Compound; Symmetry; Method; Result
C₁₀H₃Br₂Cl₂IN₂; P1; r2SCAN+rVV10; formation energy 0.10 eV atom⁻¹
ordered Mg₀.₅Zn₂.₅Zr₂; P4/mmm; r²SCAN; "minimum magnesium–zinc bond distance d_min 2.85 Å; minimum zirconium–zinc bond distance d_min 2.85 Å"
Y₃Ir₂Pd; P4/mmm; r²SCAN; formation energy -0.89 eV atom⁻¹
YbCd₃O₄; Cmmm; r²SCAN; average volume per atom 13.5 Å3/atom